Calculated properties

| Compound | System | Theory | Pb 6p AO contribution to the excess-electron MO (optimized anion) [%] | rms radius of the anion orbital holding the extra electron after geometry relaxation [angstrom] |
|---|---|---|---|---|
| gaseous PbMe | name: methyllead | ωB97M-V//ωB97X-D3(BJ) | 98 | 2.3 |
| gaseous PbF | name: lead monofluoride | ωB97M-V//ωB97X-D3(BJ) | 95 | 2.2 |